{"formula": "alpha-Al2O3", "sg": "R-3c", "case": "Ga on Al's site next to Mg on Al's site, charge -1, atom: O with 2 Al at 1.80 to 1.88 Å, 1 Mg at 1.95 Å and 1 Ga at 2.00 Å, 1.9 Å from the defect", "xc": "r²SCAN", "Bader charge of O (ground state) [e]": -1.58, "change in the Bader charge of O (from the perfect crystal) [e]": 0.10}
{"formula": "am-HfO2 with a surface OH concentration of 6.7 per nm²", "case": "surface O atom (bonded to 2 Hf, and to Ta of the adsorbate; 1.2 Å below the adsorbate-free surface's top heavy atom) beside the adsorbed product of the step O-H* + Ta(NMe2)5 → O-Ta(NMe2)4* + HNMe2, surface coverage 0.84 nm⁻²", "xc": "r2SCAN on r2SCAN+rVV10 geometries", "remark": "one small patch, and a learned potential made the glass; the product may have lower forms", "Bader charge of O (ground state) [e]": -1.29, "Bader charge of O (with the core hole, counting its charge) [e]": -0.79}
{"formula": "Si(100)-(2×1), with one OH and one H on each dimer, and every OH on the same side of the row", "case": "O atom (in a molecule with no bond to the surface; bonded to C; accepting an H bond from O) of intact adsorbed EtCOOH, coverage 0.85 per nm²", "xc": "r2SCAN on r2SCAN+rVV10 geometries", "remark": "the surface is metastable, as it has a lower form; at best metastable, as a reacted form is lower", "Bader charge of O (ground state) [e]": -1.25, "Bader charge of O (with the core hole, counting its charge) [e]": -0.71, "adsorbate's gain of Bader electrons with the core hole (which overstates the charge transfer)": 0.10}
{"formula": "amorphous SiO2 surface with Si-CH3 species at an areal density of 4.1 nm⁻²", "case": "surface O atom (bonded to Si; 4.1 Å below the adsorbate-free surface's top heavy atom) beside intact adsorbed OH, surface coverage 0.69 nm⁻²", "xc": "r2SCAN on r2SCAN+rVV10 geometries", "remark": "one small patch, and a learned potential made the glass; at best metastable, as a reacted form is lower; a bond of the surface opens", "Bader charge of O (ground state) [e]": -0.85, "local spin moment of O (ground state) [μB]": 0.72}
{"formula": "(-111)-oriented monoclinic ZrO2 after surface hydroxylation (4.5 × 10¹⁴ OH/cm² in bridging sites)", "case": "surface O atom (bonded to Zr, and to Si of the adsorbate; 0.4 Å above the adsorbate-free surface's top heavy atom) beside the adsorbed product of the step O-H* + SiH2Cl2 → O-SiH2Cl* + HCl, surface coverage 0.75 nm⁻²", "xc": "r2SCAN on r2SCAN+rVV10 geometries", "remark": "the product may have lower forms", "Bader charge of O (ground state) [e]": -1.47, "Bader charge of O (with the core hole, counting its charge) [e]": -0.85}
{"formula": "wurtzite ZnO", "sg": "P6_3mc", "case": "copper-on-zinc substitution paired with a gallium-on-zinc substitution (CuZn–GaZn), defect charge of 0", "xc": "r²SCAN", "Bader charge of O (one atom 3.4 Å from the defect's centre) [e]": -1.24, "Bader charge of Zn (one atom 3.5 Å from the defect's centre) [e]": 1.27, "Bader charge of O (one atom 3.5 Å from the defect's centre) [e]": -1.29, "Bader charge of Zn (one atom 4.0 Å from the defect's centre) [e]": 1.26, "Bader charge of Zn (mean over 2 atoms 4.1 Å from the defect's centre) [e]": 1.27, "Bader charge of Zn (one atom 4.3 Å from the defect's centre) [e]": 1.27}
{"formula": "hydroxyl-covered β-Ga2O3(010) slab with 5.8 terminal and 5.8 bridging OH per nm² of surface", "case": "O atom (in CH3O3S; bonded to S; accepting an H bond from O; one of 2 alike) of the adsorbed product of the step OH* + MeSO3H → O3SMe* + H2O, surface coverage 0.73 nm⁻²", "xc": "r2SCAN on r2SCAN+rVV10 geometries", "remark": "the product may have lower forms", "Bader charge of O (ground state) [e]": -1.35, "Bader charge of O (with the core hole, counting its charge) [e]": -0.75, "adsorbate's gain of Bader electrons with the core hole (which overstates the charge transfer)": 0.12, "range of the initial-state O 1s shifts over the like atoms (highest less lowest) [eV]": 0.15}
{"formula": "clean GaN(10-10)", "case": "O atom (bonded to 2 O) of intact adsorbed O3, surface coverage 1.01 nm⁻²", "xc": "r2SCAN on r2SCAN+rVV10 geometries", "remark": "at best metastable, as a reacted form is lower; less sure, as electrons probably drifted into a level that the hole pulls down", "Bader charge of O (with the core hole, counting its charge) [e]": -0.01, "adsorbate's gain of Bader electrons with the core hole (which overstates the charge transfer)": 0.49}
{"formula": "TiN(111), with a full layer of O in the places of the next N, and H on one O in three", "case": "surface O atom (bonded to 3 Ti; 0.2 Å below the adsorbate-free surface's top heavy atom) beside the adsorbed product of the step O-H* + AlMe3 → O-AlMe2* + CH4, coverage 1.08 per nm²", "xc": "r2SCAN on r2SCAN+rVV10 geometries", "remark": "an idealized termination; the product may have lower forms", "Bader charge of O (ground state) [e]": -1.20, "Bader charge of O (with the core hole, counting its charge) [e]": -0.80}
{"formula": "cubic Y2O3", "sg": "Ia-3", "case": "Ge on Y's site next to a vacancy of O, charge +3, on the Y site with 6 O at 2.25 to 2.33 Å, atom: O with 1 Ge at 1.81 Å and 3 Y at 2.37 to 2.72 Å, 1.8 Å from the defect", "xc": "r²SCAN", "Bader charge of O (ground state) [e]": -1.40, "change in the Bader charge of O (from the perfect crystal) [e]": 0.07}
{"formula": "clean, distorted cubic TaN(100) surface", "case": "O atom (bonded to C and Ti, and to Ta of the surface; one of 4 alike) of intact adsorbed Ti(OiPr)4, surface coverage 0.65 nm⁻²", "xc": "r2SCAN on r2SCAN+rVV10 geometries", "remark": "the thin slab distorts; the surface is metastable, as it has a lower form; the hole is probably overscreened in this small cell", "Bader charge of O (with the core hole, counting its charge) [e]": -0.75, "adsorbate's gain of Bader electrons with the core hole (which overstates the charge transfer)": 0.56}
{"formula": "hexagonal La2O3", "case": "aluminum-on-lanthanum substitution paired with a zirconium-on-lanthanum substitution (AlLa–ZrLa), charge -1, atom: O with 1 Al at 1.77 Å, 1 Zr at 2.38 Å and 2 La at 2.48 to 2.49 Å, 1.8 Å from the defect", "xc": "r²SCAN", "Bader charge of O (ground state) [e]": -1.53, "change in the Bader charge of O (from the perfect crystal) [e]": -0.17}
{"formula": "Ru(0001), with a quarter layer of O in hcp hollows (2×2)", "case": "O atom (bonded to S) of intact adsorbed SO2, coverage 0.99 per nm²", "xc": "r2SCAN on r2SCAN+rVV10 geometries", "Bader charge of O (ground state) [e]": -1.20, "Bader charge of O (with the core hole, counting its charge) [e]": -0.76, "adsorbate's gain of Bader electrons with the core hole (which overstates the charge transfer)": 0.80}
{"formula": "HfZrO4", "sg": "Pc", "case": "scandium-on-hafnium substitution paired with an interstitial hydrogen atom (Sc_Hf–H_i), polar orthorhombic phase, Hf and Zr in alternate (001) planes, charge -2, atom: O with 2 Zr at 2.10 to 2.40 Å, 1 Sc at 2.14 Å, 1 Hf at 2.22 Å and 3 O at 2.49 to 2.55 Å, 2.1 Å from the defect", "xc": "r²SCAN", "Bader charge of O (ground state) [e]": -1.34, "change in the Bader charge of O (from the perfect crystal) [e]": -0.02}
{"formula": "bixbyite In2O3", "sg": "Ia-3", "case": "gallium-on-indium substitution paired with a titanium-on-indium substitution (GaIn–TiIn), In site (6 × O, 2.13–2.23 Å), q = +1", "xc": "r²SCAN", "Bader charge of O (one atom 1.1 Å from the defect's centre) [e]": -1.22, "Bader charge of O (one atom 2.5 Å from the defect's centre) [e]": -1.27, "Bader charge of O (mean over 2 atoms 2.6 Å from the defect's centre) [e]": -1.29, "Bader charge of O (mean over 2 atoms 2.7 Å from the defect's centre) [e]": -1.28, "Bader charge of O (mean over 2 atoms 2.9 Å from the defect's centre) [e]": -1.29, "Bader charge of In (mean over 2 atoms 3.2 Å from the defect's centre) [e]": 1.94}
{"formula": "zircon-type HfSiO4", "case": "lanthanum-on-hafnium substitution paired with a silicon-on-hafnium antisite defect (LaHf–SiHf), defect charge of -1", "xc": "r²SCAN", "Bader charge of O (mean over 2 atoms 1.3 Å from the defect's centre) [e]": -1.60, "Bader charge of Si (one atom 1.7 Å from the defect's centre) [e]": 3.21, "Bader charge of O (one atom 2.5 Å from the defect's centre) [e]": -1.58, "Bader charge of O (one atom 2.7 Å from the defect's centre) [e]": -1.50, "Bader charge of O (one atom 2.9 Å from the defect's centre) [e]": -1.48, "Bader charge of O (one atom 3.0 Å from the defect's centre) [e]": -1.49}
{"formula": "adsorbate-free Rh (111) facet", "case": "O atom (bonded to 3 Rh of the surface) of the adsorbed product of the step OMe* → O* + CH3* (earlier: OMe is adsorbed alone), surface coverage 1.01 nm⁻²", "xc": "r2SCAN on r2SCAN+rVV10 geometries", "remark": "the product may have lower forms", "Bader charge of O (ground state) [e]": -0.76, "Bader charge of O (with the core hole, counting its charge) [e]": -0.62, "adsorbate's gain of Bader electrons with the core hole (which overstates the charge transfer)": 0.88}
{"formula": "Ir(111), with a quarter layer of O in fcc hollows (2×2)", "case": "surface O atom (bonded to H, and to Si of the adsorbate; 2.0 Å above the adsorbate-free surface's top heavy atom) beside reacted SiH3(NEt2) (split into C4H11NSi (on Ir and O), OH (with O from the slab, with no bond to the surface) and H (on Ir)), coverage 0.98 per nm²", "xc": "r2SCAN on r2SCAN+rVV10 geometries", "remark": "other products may be lower", "Bader charge of O (ground state) [e]": -1.47, "Bader charge of O (with the core hole, counting its charge) [e]": -0.91}
{"formula": "clean (110) face of TiO2 in the rutile structure", "case": "O atom (in C2H3O2; bonded to C, and to Ti of the surface; one of 2 alike) of reacted acetic acid (split into C2H3O2 (on Ti) and H (on O)), surface coverage 0.87 nm⁻²", "xc": "r2SCAN on r2SCAN+rVV10 geometries", "remark": "other products may be lower", "Bader charge of O (ground state) [e]": -1.20, "Bader charge of O (with the core hole, counting its charge) [e]": -0.72, "adsorbate's gain of Bader electrons with the core hole (which overstates the charge transfer)": 0.27}
{"formula": "ZrN", "sg": "Fm-3m", "case": "interstitial oxygen atom (O_i), most stable position, O coordination: 4 Zr + 4 N", "xc": "r²SCAN", "Bader charge of O [e]": -1.26, "Bader volume of O [Å³]": 7.7}
{"formula": "clean Cu2O(111)", "case": "O atom (bonded to C, and to 2 Cu of the surface) of intact adsorbed Mo(CO)6, surface coverage 0.81 nm⁻²", "xc": "r2SCAN on r2SCAN+rVV10 geometries", "remark": "another termination may be more stable; the surface is metastable, as it has a lower form; partly dissociated, with a bond stretched by over 18%; includes a rearrangement of the slab; a bond of the surface opens; less sure, as electrons probably drifted into a level that the hole pulls down", "Bader charge of O (with the core hole, counting its charge) [e]": -0.75, "adsorbate's gain of Bader electrons with the core hole (which overstates the charge transfer)": 0.43}